Computed values

compound	space group	system	method	remark	result
Cd2Pb2SnS5	No. 160	-	PBEsol	-	mass per unit volume 6.689 g cm⁻³; mean nearest-neighbour distance 2.795 Å; unit cell dimension a 4.017 Å; c lattice constant 48.94 Å; average Cd-site bond length (6 nearest neighbors) 2.733 Å
Ba2AlO3Br	No. 129	-	PBEsol	-	calculated smallest valence-to-conduction band gap at the same k-point 3.594 eV
B2 TiRu	No. 221	shear strain of +2.25% between the [001] and [110] directions	PET-OMAD-S (machine-learned potential)	-	elastic strain energy 1.891 meV/atom; shearing stress (τ) 1.895 GPa
α-SnSe	-	-1.6% uniaxial deformation along [100]	r2SCAN+rVV10	-	lowest ω_opt(Γ) (< 0 if imaginary) 36.47 cm-1
AuPd2Sn	No. 156	-	PET-OMat-S (machine-learned potential)	-	bulk elastic modulus 94 GPa
InBiS2	C2/m	at 8 GPa	PBEsol	-	volume 21.8 A^3/atom
MgAg2GeSe4	No. 82	-	PET-MAD-S 1.6 (machine-learned potential)	-	elastic stiffness coefficient c44 17.38 GPa; Voigt-Reuss-Hill Poisson ratio ν_VRH 0.372; longitudinal sound speed in the polycrystalline material 3.582 km/s; polycrystalline shear wave velocity 1.617 km/s; Debye characteristic temperature from elastic data 183.8 K
La5YSc2O12	P1	-	HSE06	-	maximum zone-centre phonon frequency ω_max of the modelled cell 585.0 cm-1; formation energy referenced to the R-3 phases of Y3ScO6 and La3ScO6 7.662 meV/atom
SrAg5	No. 216	using the CaAg5 cell parameters	PET-OMat-S (machine-learned potential)	without LO-TO splitting	highest phonon wavenumber at q = 0 (without LO–TO splitting) 226 cm-1
Y2RuPdZn	Imm2	-	r2SCAN+rVV10	-	formation energy from the elements -0.61 eV per atom
Ta2Mo3	No. 166	using the V2Mo3 cell parameters	HSE06	-	calculated E_gap 0.00 eV
BaSrTaNbO7	No. 1	-	PBEsol	doubtful: it relaxed to a cell whose proportions differ from the given one's by over 8%	volume 18.5 A^3/atom
CoPd7	Fm-3m	-	HSE06	-	N(E) within ~0.2 eV of E_F 0.485 states/eV per atom; spin polarisation in the vicinity of the Fermi level -67.28 %; maximum local spin moment 2.586 μB
CsYHgF6	P312	-	PBEsol	-	static ε_r 7.4
4H-ZnS	-	+1.6% uniaxial deformation along [0001]	PET-OMAD-S (machine-learned potential)	-	elastic strain energy 1.854 meV/atom; longitudinal stress in uniaxial tension (+) or compression (−) 1.946 GPa
Mg2YLu2In	No. 156	-	PBEsol	-	bulk elastic modulus 54 GPa